Computed values

When the reaction O-H* + Hf(MeCp)2Me2 → O-Hf(MeCp)Me2* + MeCpH (Hf(MeCp)2Me2 = dimethylbis(methylcyclopentadienyl)hafnium) at a full inhibitor layer of acetylacetone (enol) (bound by Hacac + OH* → C5H7O2* + H2O; 3.3 per nm²), less one molecule per cell, on amorphous HfO2 with 6.7 OH per nm² (1.19 nm² cell, gas at 10 Pa) is calculated with transition-state theory on ωB97M-V//r²SCAN+rVV10 (remark: not checked against measurements; from a constrained structure, not a true saddle; one patch of a glass that a learned potential made; the final products' energy is unknown; with estimated vibrations), the log10 of net reaction events per site per second at 150 °C, disregarding competing reactions is -42.3, the log10 of net reaction events per site per second at 250 °C, disregarding competing reactions is -34.7 and the log10 of net reaction events per site per second at 350 °C, disregarding competing reactions is -29.6.
When the reaction Ru(tmm)(CO)3 → Ru(tmm)(CO)2* + CO* (Ru(tmm)(CO)3 = tricarbonyl(trimethylenemethane)ruthenium) at a full inhibitor layer of CF3C2H4SH (bound by CF3C2H4SH → C3H4SF3* + ½ H2; 5.7 per nm²) on pristine Ru(0001) (1.57 nm² cell) is calculated with optB88-vdW//r²SCAN+rVV10 (remark: not checked against measurements; from a constrained structure, not a true saddle; the inhibitors move aside, over an unknown barrier), the TS energy relative to separated reactants is 5.80 eV, the reaction barrier from the adsorbed state is 6.19 eV and the change in transition-state energy on inhibition, inhibited minus uninhibited, most favourable site on each surface is 8.95 eV.
We ran transition-state theory on optB88-vdW//r²SCAN+rVV10 on the reaction C5H9O2* → C4H9* + CO2 at a full inhibitor layer of pivalic acid (bound by tBuCOOH → C5H9O2* + ½ H2; 3.9 per nm²) on clean (100)-oriented TiN surface (1.78 nm² cell) (remark: r2SCAN+rVV10 missed its lab check on layers' densities and losses; from a constrained structure, not a true saddle; its electronic state is in doubt; the path was followed in a higher electronic state; the saddle may be that of another motion; with estimated vibrations) and found that its k_B T² d ln k_fwd/dT at 250 °C is 3.15 eV, its log10 of the first-order rate constant of the forward reaction in s⁻¹ at 250 °C is -17.0 and its log10 of the backward rate constant (s⁻¹) at 250 °C is 5.6.
When the reaction Hf(MeCp)2Me2 → Hf(MeCp)2Me* + Me* (Hf(MeCp)2Me2 = dimethylbis(methylcyclopentadienyl)hafnium) on bare Mo(110) (1.12 nm² cell) is calculated with RPBE//r²SCAN+rVV10 (remark: r2SCAN+rVV10 missed its lab check on barriers; from a constrained structure, not a true saddle), the TS energy relative to separated reactants is 0.62 eV.
We ran transition-state theory on optB88-vdW//r²SCAN+rVV10 on the reaction [C2H3O2]* + MoO2Cl2 → Cl* + [C2H3O2]MoO2Cl* at a full inhibitor layer of acetic acid (bound by AcOH + OH* → C2H3O2* + H2O; 4.1 per nm²) on amorphous MoO3 with 4.1 OH per nm² (a model of molybdenum's native oxide) (1.46 nm² cell, gas at 10 Pa) (remark: not checked against measurements; a structure isn't fully relaxed; from a constrained structure, not a true saddle; one patch of a glass that a learned potential made; the product can fall back, so it assumes a further step that takes 1 s; the reference layer relaxed to a lower form; with estimated vibrations) and found that its log10 of net reaction events per site per second at 250 °C, disregarding competing reactions is -6.4, its log10 of net reaction events per site per second at 400 °C, disregarding competing reactions is -8.1 and its log10 of net reaction events per site per second at 550 °C, disregarding competing reactions is -9.2.
We ran RPBE//r²SCAN+rVV10 on the reaction C4H9S* + H2 → BuSH + H* at a full inhibitor layer of butanethiol (bound by BuSH → C4H9S* + ½ H2; 6.1 per nm²) on pristine W(110) (1.48 nm² cell) (remark: r2SCAN+rVV10 missed its lab check on layers' densities and losses; a higher saddle may lie on the way; a lower path may exist) and found that its TS energy relative to separated reactants is 1.42 eV and its largest barrier from any local minimum along the path is 1.68 eV.
When the reaction MoH2(C5H5)* + H2 → MoH3(C5H5)* + H* (with that H on an atom that held the fragment) on amorphous Si3N4 with 4.3 NH2 and 4.3 NH per nm², carrying the product of N-H* + MoCp2H2 → N-MoH2(C5H5)* + CpH (1.16 nm² cell) is calculated with r²SCAN+rVV10 (remark: one patch of a glass that a learned potential made; the slab has a lower form), the partial charge of the reacting N atom at the transition state from Bader analysis is -1.66 e and the partial charge of the reacting Mo atom at the transition state from Bader analysis is 1.46 e.
When the reaction Ge-H* + Ru(EtCp)2 → Ge-Ru(EtCp)* + EtCpH (Ru(EtCp)2 = bis(ethylcyclopentadienyl)ruthenium) on Si0.5Ge0.5(100)-2×1 surface with one hydrogen atom bonded to each end of every dimer (1.22 nm² cell, gas at 10 Pa) is calculated with transition-state theory on r²SCAN+rVV10 (remark: this method missed its lab check on sticking probabilities; one random arrangement of the alloy), the log10 of net reaction events per site per second at 150 °C, disregarding competing reactions is -17.3, the log10 of net reaction events per site per second at 250 °C, disregarding competing reactions is -13.5, the log10 of net reaction events per site per second at 350 °C, disregarding competing reactions is -11.3 and the log10 of net reaction events per site per second at 450 °C, disregarding competing reactions is -9.8.
When the reaction [C6H5O]* + Ru(EtCp)2 → EtCp* + [C6H5O]Ru(EtCp) (Ru(EtCp)2 = bis(ethylcyclopentadienyl)ruthenium) at a full inhibitor layer of phenol (bound by phenol + OH* → C6H5O* + H2O; 4.1 per nm²) on amorphous SiO2 film surface with an areal OH density of 4.1/nm² (1.45 nm² cell, gas at 10 Pa) is calculated with transition-state theory on ωB97M-V//r²SCAN+rVV10 (remark: not checked against measurements; from a constrained structure, not a true saddle; one patch of a glass that a learned potential made; the final products' energy is unknown; the slab has a lower form; with estimated vibrations), the log10 of net reaction events per site per second at 150 °C, disregarding competing reactions is -60.0, the log10 of net reaction events per site per second at 250 °C, disregarding competing reactions is -49.2 and the log10 of net reaction events per site per second at 350 °C, disregarding competing reactions is -41.8.
We ran rev-vdW-DF2//r²SCAN+rVV10 on the reaction Ru(EtCp)2 → Ru(EtCp)* + EtCp* (Ru(EtCp)2 = bis(ethylcyclopentadienyl)ruthenium) at a full inhibitor layer of 1,2-ethanedithiol (bound by ethanedithiol → C2H5S2* + ½ H2; 6.1 per nm²), less one molecule per cell, on bare Cu(111) (1.48 nm² cell) (remark: not checked against measurements; a surface atom is drawn up, over an unknown barrier; from a constrained structure, not a true saddle; the reference layer relaxed to a lower form) and found that its TS energy relative to separated reactants is 2.85 eV and its reaction barrier from the adsorbed state is 3.60 eV.
When the reaction [C8H11O2Si]* + Mo(CO)6 → [C8H11O2Si]Mo(CO)5* + CO at a full inhibitor layer of trimethoxy(phenyl)silane (bound by SiPh(OMe)3 + H* → SiC8H11O2* + CH4O; 1.8 per nm²), less one molecule per cell, on amorphous Al2O3 film surface with an areal OH density of 7.2/nm² (1.11 nm² cell) is calculated with r²SCAN+rVV10 (remark: not checked against measurements; one patch of a glass that a learned potential made; the slab has a lower form), the TS energy relative to separated reactants is 0.62 eV, the reaction barrier from the adsorbed state is 1.41 eV, the reaction energy with the products still adsorbed, referenced to the separated reactants is 0.05 eV and the reaction energy from the separated reactants to the separated products is 0.25 eV.
We ran transition-state theory on r²SCAN+rVV10 on HfCl4 adsorbed on a full inhibitor layer of acetic acid (bound by AcOH → C2H3O2* + ½ H2; 5.2 per nm²), less one molecule per cell, on clean c-TaN(100), distorted (1.54 nm² cell) (remark: not checked against measurements; its electronic state is in doubt; the ideal slab's distortion is peculiar to this cell; with estimated vibrations) and found that its E_a(molecular desorption, 250 °C) in the Arrhenius rate law is 2.98 eV, its log10(ν_des / s⁻¹) for desorption of the intact molecule at 250 °C is 18.0, its common logarithm of k_des in s⁻¹ for the molecularly adsorbed species leaving intact at 150 °C is -17.5, its common logarithm of k_des in s⁻¹ for the molecularly adsorbed species leaving intact at 250 °C is -10.7 and its common logarithm of k_des in s⁻¹ for the molecularly adsorbed species leaving intact at 350 °C is -6.1.
When the reaction O-H* + Ru(EtCp)2 → O-Ru(EtCp)* + EtCpH (Ru(EtCp)2 = bis(ethylcyclopentadienyl)ruthenium) at a full inhibitor layer of butylphosphonic acid (bound by BuPO3H2 + OH* → PC4H10O3* + H2O; 3.8 per nm²), less one molecule per cell, on OH-terminated disordered RuO2 layer on Ru(0001) at 3.8 OH/nm², modelling native ruthenium oxide (1.57 nm² cell) is calculated with optB88-vdW//r²SCAN+rVV10 (remark: not checked against measurements; from a constrained structure, not a true saddle; its electronic state is in doubt; one patch of a glass that a learned potential made; the reference layer relaxed to a lower form), the TS energy relative to separated reactants is 4.12 eV, the reaction barrier from the adsorbed state is 5.37 eV and the change in transition-state energy on inhibition, inhibited minus uninhibited, most favourable site on each surface is 4.03 eV.
We ran r²SCAN+rVV10 on the reaction C4H10O3P* → C4H10O2P* + O* at a full inhibitor layer of butylphosphonic acid (bound by BuPO3H2 → PC4H10O3* + ½ H2; 5.4 per nm²) on pristine Co(0001) (1.47 nm² cell) (remark: this method missed its lab check on layers' densities and losses; the products may lie far above their lowest places) and found that its E_rxn, adsorbed final state is 1.33 eV.